## cubic Fe3Sb (space group Pm-3n, #223)
r²SCAN results
V/N: 14 Å³ per atom

## Li2SrMgF6 (space group R3)
r²SCAN results
V/N: 11 Å³ per atom